DFT results

Calculations on Mg on Hf's site next to a vacancy of O in HfZrO4 (Pc) (an ordered alloy, in its lowest form at each charge) with HSE06 (remark: not checked against measurements) yield a formation energy change ΔE_form of the defect in charge state 0 for a -1.5% hydrostatic change in cell volume of -1 meV, a formation energy change ΔE_form of the defect in charge state 0 for a +1.5% hydrostatic change in cell volume of -15 meV, a formation energy at -2% (001) biaxial strain relative to the unstrained crystal, q = 0 of -185 meV, a formation energy at +2% (001) biaxial strain relative to the unstrained crystal, q = 0 of 34 meV, a ΔE^f (q = 0, σ ∥ [100], ε = -1%) of -40 meV and a ΔE^f (q = 0, σ ∥ [100], ε = +1%) of 25 meV. Calculations on Si on B's site next to Si on B's site in BN (F-43m) (in its lowest form at each charge) with HSE06 (remark: not checked against measurements) yield a hydrostatic strain-induced shift in formation energy for charge state q = +1 at ΔV/V = -1.5%, with E_F at the valence band maximum of 530 meV, a hydrostatic strain-induced shift in formation energy for charge state q = +1 at ΔV/V = +1.5%, with E_F at the valence band maximum of -514 meV, a ΔE_f at -2% biaxial strain in the (001) plane, lowest-energy defect orientation, q = +1, E_F = E_VBM of 1131 meV, a ΔE_f at +2% biaxial strain in the (001) plane, lowest-energy defect orientation, q = +1, E_F = E_VBM of -917 meV, a ΔE_form (-1% strain, uniaxial stress ∥ [110], q = +1, E_F at VBM, most stable orientation) of 256 meV and a ΔE_form (+1% strain, uniaxial stress ∥ [110], q = +1, E_F at VBM, most stable orientation) of -260 meV. Calculations on S on As's site in zinc-blende AlAs (F-43m) (in its lowest form at each charge) with HSE06 (remark: not checked against measurements) yield a hydrostatic strain-induced shift in formation energy for charge state q = +1 at ΔV/V = -1.5%, with E_F at the valence band maximum of -41 meV, a hydrostatic strain-induced shift in formation energy for charge state q = +1 at ΔV/V = +1.5%, with E_F at the valence band maximum of 39 meV, a change in defect formation energy at -2% biaxial strain in the (001) plane for charge state +1, with the Fermi level at the VBM of 12 meV, a change in defect formation energy at +2% biaxial strain in the (001) plane for charge state +1, with the Fermi level at the VBM of 177 meV, a ΔE^f (q = +1, E_F = E_v, σ ∥ [110], ε = -1%) of 47 meV and a ΔE^f (q = +1, E_F = E_v, σ ∥ [110], ε = +1%) of 44 meV. With HSE06, we obtain for N_O-Si_In in c-In2O3 (most stable geometry for each charge state) (remark: the supercell may bias an open shell's anisotropy; not checked against measurements) a hydrostatic strain-induced shift in formation energy for charge state q = +3 at ΔV/V = -1.5%, with E_F at the valence band maximum of -3 meV, a hydrostatic strain-induced shift in formation energy for charge state q = +3 at ΔV/V = +1.5%, with E_F at the valence band maximum of -11 meV, a ΔE_f at -2% biaxial strain in the (001) plane, lowest-energy defect orientation, q = +3, E_F = E_VBM of -147 meV, a ΔE_f at +2% biaxial strain in the (001) plane, lowest-energy defect orientation, q = +3, E_F = E_VBM of -72 meV, a ΔE_form (-1% strain, uniaxial stress ∥ [110], q = +3, E_F at VBM, most stable orientation) of -60 meV and a ΔE_form (+1% strain, uniaxial stress ∥ [110], q = +3, E_F at VBM, most stable orientation) of -57 meV. Calculations on Hf_Al-v_Al in θ-Al2O3 (most stable geometry for each charge state) with HSE06 (remark: not checked against measurements) yield a hydrostatic strain-induced shift in formation energy for charge state q = -2 at ΔV/V = -1.5%, with E_F at the valence band maximum of 83 meV, a hydrostatic strain-induced shift in formation energy for charge state q = -2 at ΔV/V = +1.5%, with E_F at the valence band maximum of -99 meV, a change in defect formation energy at -2% biaxial strain in the (001) plane for charge state -2, with the Fermi level at the VBM of -404 meV, a change in defect formation energy at +2% biaxial strain in the (001) plane for charge state -2, with the Fermi level at the VBM of 139 meV, a ΔE^f (q = -2, E_F = E_v, σ ∥ [100], ε = -1%) of 129 meV and a ΔE^f (q = -2, E_F = E_v, σ ∥ [100], ε = +1%) of -135 meV. With HSE06, we obtain for Zn_Ga-H_i in β-Ga2O3 (#12) (most stable geometry for each charge state) (remark: the supercell may bias an open shell's anisotropy; not checked against measurements) a hydrostatic strain-induced shift in formation energy for charge state q = +1 at ΔV/V = -1.5%, with E_F at the valence band maximum of 113 meV, a hydrostatic strain-induced shift in formation energy for charge state q = +1 at ΔV/V = +1.5%, with E_F at the valence band maximum of -114 meV, a change in defect formation energy at -2% biaxial strain in the (001) plane for charge state +1, with the Fermi level at the VBM of 192 meV, a change in defect formation energy at +2% biaxial strain in the (001) plane for charge state +1, with the Fermi level at the VBM of -167 meV, a ΔE^f (q = +1, E_F = E_v, σ ∥ [100], ε = -1%) of 58 meV and a ΔE^f (q = +1, E_F = E_v, σ ∥ [100], ε = +1%) of -59 meV. Calculations on La_Hf-Ta_Hf in monoclinic HfO2 (#14) (most stable geometry for each charge state) with HSE06 (remark: the supercell may bias an open shell's anisotropy; not checked against measurements) yield a hydrostatic strain-induced shift in formation energy for charge state q = -1 at ΔV/V = -1.5%, with E_F at the valence band maximum of 233 meV, a hydrostatic strain-induced shift in formation energy for charge state q = -1 at ΔV/V = +1.5%, with E_F at the valence band maximum of -234 meV, a change in defect formation energy at -2% biaxial strain in the (001) plane for charge state -1, with the Fermi level at the VBM of 499 meV, a change in defect formation energy at +2% biaxial strain in the (001) plane for charge state -1, with the Fermi level at the VBM of -480 meV, a ΔE^f (q = -1, E_F = E_v, σ ∥ [100], ε = -1%) of 111 meV and a ΔE^f (q = -1, E_F = E_v, σ ∥ [100], ε = +1%) of -118 meV. With HSE06, we obtain for As_Si-Se_Si in Si (most stable geometry for each charge state) a formation energy change ΔE_form of the defect in charge state 0 for a -1.5% hydrostatic change in cell volume of 66 meV, a formation energy change ΔE_form of the defect in charge state 0 for a +1.5% hydrostatic change in cell volume of -70 meV, a formation energy relative to the unstrained crystal at -2% biaxial strain in the (001) plane, most stable orientation, defect charge 0 of 42 meV, a formation energy relative to the unstrained crystal at +2% biaxial strain in the (001) plane, most stable orientation, defect charge 0 of -192 meV, a formation enthalpy change of the defect in charge state 0 with uniaxial loading along [110] to -1% strain, preferred orientation of -18 meV and a formation enthalpy change of the defect in charge state 0 with uniaxial loading along [110] to +1% strain, preferred orientation of -67 meV. Calculations on As on Ga's site next to S on As's site in zinc-blende GaAs (F-43m) (in its lowest form at each charge) with HSE06 yield a hydrostatic strain-induced shift in formation energy for charge state q = +1 at ΔV/V = -1.5%, with E_F at the valence band maximum of 34 meV, a hydrostatic strain-induced shift in formation energy for charge state q = +1 at ΔV/V = +1.5%, with E_F at the valence band maximum of -34 meV, a ΔE_f at -2% biaxial strain in the (001) plane, lowest-energy defect orientation, q = +1, E_F = E_VBM of 109 meV, a ΔE_f at +2% biaxial strain in the (001) plane, lowest-energy defect orientation, q = +1, E_F = E_VBM of 67 meV, a ΔE_form (-1% strain, uniaxial stress ∥ [110], q = +1, E_F at VBM, most stable orientation) of 18 meV and a ΔE_form (+1% strain, uniaxial stress ∥ [110], q = +1, E_F at VBM, most stable orientation) of -36 meV. Calculations on C_Si-Ga_Si in 4H-SiC (#186) (most stable geometry for each charge state) with HSE06 (remark: not checked against measurements) yield a formation energy change ΔE_form of the defect in charge state 0 for a -1.5% hydrostatic change in cell volume of -127 meV, a formation energy change ΔE_form of the defect in charge state 0 for a +1.5% hydrostatic change in cell volume of 120 meV, a formation energy at -2% (001) biaxial strain relative to the unstrained crystal, q = 0 of -407 meV, a formation energy at +2% (001) biaxial strain relative to the unstrained crystal, q = 0 of 311 meV, a formation enthalpy change of the defect in charge state 0 with uniaxial loading along [100] to -1% strain, preferred orientation of -103 meV and a formation enthalpy change of the defect in charge state 0 with uniaxial loading along [100] to +1% strain, preferred orientation of 29 meV. Calculations on Ge_Ga-Li_Ga in GaN (most stable geometry for each charge state) with HSE06 (remark: not checked against measurements) yield a formation energy change ΔE_form of the defect in charge state 0 for a -1.5% hydrostatic change in cell volume of 13 meV, a formation energy change ΔE_form of the defect in charge state 0 for a +1.5% hydrostatic change in cell volume of -23 meV, a formation energy at -2% (001) biaxial strain relative to the unstrained crystal, q = 0 of 70 meV, a formation energy at +2% (001) biaxial strain relative to the unstrained crystal, q = 0 of -116 meV, a formation enthalpy change of the defect in charge state 0 with uniaxial loading along [100] to -1% strain, preferred orientation of 12 meV and a formation enthalpy change of the defect in charge state 0 with uniaxial loading along [100] to +1% strain, preferred orientation of -20 meV. With HSE06, we obtain for B_Si-Hf_Si in alpha-quartz SiO2 (#154) (most stable geometry for each charge state) (remark: the supercell may bias an open shell's anisotropy; not checked against measurements) a formation energy change ΔE_form of the defect in charge state 0 for a -1.5% hydrostatic change in cell volume of 23 meV, a formation energy change ΔE_form of the defect in charge state 0 for a +1.5% hydrostatic change in cell volume of -22 meV, a formation energy at -2% (001) biaxial strain relative to the unstrained crystal, q = 0 of 32 meV, a formation enthalpy change of the defect in charge state 0 with uniaxial loading along [100] to -1% strain, preferred orientation of -48 meV and a formation enthalpy change of the defect in charge state 0 with uniaxial loading along [100] to +1% strain, preferred orientation of -46 meV.